Computed values

Ag2ZnSnS3 (space group I-42m) | r²SCAN+rVV10 | magnetic moment: 0.00 μB/atom
Mg2ZnSeS2 (space group Cmc21) | r2SCAN | magnetic moment: 0.00 μB/atom
BaInAlSi (space group P21/c) | r2SCAN | magnetic moment: 0.00 μB/atom
SrAgNbO4 (space group Cccm) | HSE06 | magnetic moment: 0.00 μB/atom
aluminum phosphate (AlPO4) (space group Fddd) | r2SCAN | magnetic moment: 0.00 μB/atom
Ba7Ir6O19 (space group C2/m) | r2SCAN | magnetic moment: 0.00 μB/atom
BaFe2S4 (space group I422) | r2SCAN | magnetic moment: 0.00 μB/atom
Cs2Au2Sn (space group Fdd2) | r2SCAN | magnetic moment: 0.00 μB/atom
ZrTiCr2Ge2 (space group P-62m) | r2SCAN | magnetic moment: 0.63 μB/atom
Ca5GeP2 (space group Cmce) | r2SCAN | magnetic moment: 0.00 μB/atom
Ca2Cu3Mn3Ti2Tc6O24 (space group P1) | r²SCAN+U | magnetic moment: 0.10 μB/atom
lanthanum monofluoride (LaF) (space group P321) | r2SCAN | magnetic moment: 0.00 μB/atom
Fe3Co4Ge (space group P4/mmm) | r2SCAN | magnetic moment: 1.97 μB/atom
Sr3NiO4 (space group I-43m) | r²SCAN+U (remark: the magnetic order is undecided) | magnetic moment: 0.25 μB/atom
MgMnNi4 (space group F-43m) | r2SCAN | magnetic moment: 1.01 μB/atom
Cd2Ti4N3 (space group P-3m1) | r2SCAN | magnetic moment: 0.00 μB/atom
Ta3Al3Bi4 (space group I-43d) | r²SCAN+rVV10 | magnetic moment: 0.17 μB/atom
Fe3TiO5F3 (space group Pm) | r²SCAN+U | magnetic moment: 0.42 μB/atom
ZnScGaZrN4 (space group P3m1) | r2SCAN | magnetic moment: 0.00 μB/atom
Zn2GaO3(NO3) (space group P-62m) | r²SCAN+rVV10 | magnetic moment: 0.00 μB/atom
Ni2AlZr2N5 (space group P3m1) | r2SCAN (remark: the magnetic order is undecided) | magnetic moment: 0.00 μB/atom
copper metaborate (CuB2O4) (space group I41/amd) | r²SCAN+U | magnetic moment: 0.00 μB/atom
K4Cr4Te7Se (space group R3m) | r²SCAN+rVV10 (remark: the magnetic order is undecided) | magnetic moment: 0.75 μB/atom
TiNb2Fe4Sn (space group P4/mmm) | r2SCAN | magnetic moment: 0.00 μB/atom
Ni2Sb2Se5 (space group I4/mmm) | r²SCAN+rVV10 (remark: the magnetic order is undecided) | magnetic moment: 0.00 μB/atom
SrMn3Sb2O9 (space group P63/mcm) | r²SCAN+U | magnetic moment: 0.00 μB/atom
Cu2O(O2)(SeO3) (space group P-1) | r²SCAN+rVV10 | magnetic moment: 0.00 μB/atom
Ba2HfIrO6 (space group R-3m) | r2SCAN (remark: the magnetic order is undecided) | magnetic moment: 0.03 μB/atom
ScTaO3S (space group P2/c) | r²SCAN+rVV10 | magnetic moment: 0.00 μB/atom
Ni3VO5 (space group C2/m) | r²SCAN+U | magnetic moment: 0.00 μB/atom
GaMoSbSe5 (space group P-1) | r²SCAN+rVV10 | magnetic moment: 0.00 μB/atom
CuInAsO5 (space group P4/nmm) | r²SCAN+rVV10 (remark: the magnetic order is undecided) | magnetic moment: 0.12 μB/atom